We ran r2SCAN+rVV10 on the reaction Ru(dmbd)(CO)3 → RuC9H10O3* (in which the surface's O-H bond parts; Ru(dmbd)(CO)3 = tricarbonyl(2,3-dimethylbutadiene)ruthenium) on hydroxylated monoclinic HfO2(-111), with 2.3 terminal OH and 2.3 bridging OH per nm² (1.31 nm² cell) and found that its C–O separation at the saddle point for the bond that forms is 1.98 Å, its O–H separation at the saddle point for the bond that breaks is 1.46 Å and its lower bound on the imaginary frequency of the transition state is 182 cm⁻¹.

When the reaction HfCp(NMe2)3 → C11H22HfN3* + H* (by C-H scission; HfCp(NMe2)3 = (cyclopentadienyl)tris(dimethylamido)hafnium) at a full inhibitor layer of butanethiol (bound by BuSH → C4H9S* + ½ H2; 6.1 per nm²) on bare W(110) (1.48 nm² cell, gas at 10 Pa) is calculated with transition-state theory on rev-vdW-DF2//r2SCAN+rVV10 (remark: not checked against measurements; from a constrained structure, not a true saddle; with estimated vibrations), the Arrhenius activation energy of the surface reaction starting from the adsorbed state at 250 °C is 8.78 eV, the base-10 logarithm of the unimolecular rate constant from the adsorbed state in s⁻¹ at 250 °C is -76.4 and the log10 of the reactive sticking coefficient at 250 °C is -92.0.

We ran transition-state theory on r2SCAN+rVV10 on the reaction O-H* + GaMe3 → O-GaMe2* + CH4 (GaMe3 = trimethylgallium) at a full inhibitor layer of (dimethylamino)trimethylsilane (bound by SiMe3(NMe2) + H* → SiC3H9* + C2H7N; 2.8 per nm²), less one molecule per cell, on a-SiO2 (4.1 OH/nm²) (at a gas pressure of 10 Pa, in a 1.45 nm² simulation cell) (remark: not checked against measurements; one patch of a glass that a learned potential made; the slab has a lower form; with estimated vibrations) and found that its Arrhenius activation energy of the surface reaction starting from the adsorbed state at 250 °C is 0.84 eV, its log10 of the attempt frequency for reaction from the adsorbed state in s⁻¹ at 250 °C is 13.1, its base-10 logarithm of the unimolecular rate constant from the adsorbed state in s⁻¹ at 250 °C is 5.0, its lg(k_rev/s⁻¹), T = 250 °C is -8.1, its Arrhenius-form activation energy for release of the gaseous product from the surface at 250 °C is 0.08 eV and its log₁₀ of the Arrhenius prefactor for desorption of the gaseous reaction product, in s⁻¹, at 250 °C is 13.3.

When the reaction Mn(EtCp)2 → Mn(EtCp)* + EtCp* (Mn(EtCp)2 = bis(ethylcyclopentadienyl)manganese) on bare TiN(100) (1.16 nm² cell, gas at 10 Pa) is calculated with transition-state theory on rev-vdW-DF2//r2SCAN+rVV10 (remark: this method missed its lab check on sticking probabilities; a higher saddle may lie on the way; a lower path may exist; a structure isn't fully relaxed; crowded by its periodic images), the lg(k_rev/s⁻¹), T = 250 °C is 0.7.

We ran rev-vdW-DF2//r2SCAN+rVV10 on the reaction [C6H5FN]* + Ru(tmm)(CO)3 → [C6H5FN]Ru(tmm)(CO)2* + CO (Ru(tmm)(CO)3 = tricarbonyl(trimethylenemethane)ruthenium) at a full inhibitor layer of FC6H4NH2 (bound by FC6H4NH2 → C6H5NF* + ½ H2; 2.5 per nm²) on clean (0001) facet of Ru (A = 1.57 nm² per cell) (remark: not checked against measurements) and found that its final-state energy with products adsorbed, relative to reactants at infinite separation is -1.03 eV and its reaction energy to the fully separated products, referenced to the separated reactants is 0.77 eV.

When dicarbonyl(cyclopentadienyl)cobalt adsorbed on a full inhibitor layer of aniline (bound by aniline → C6H6N* + ½ H2; 5.4 per nm²) on bare Cu(111) (1.48 nm² cell) is calculated with r2SCAN+rVV10 (remark: not checked against measurements), the molecular adsorption energy, E(surface + molecule) − E(surface) − E(molecule) is -0.42 eV.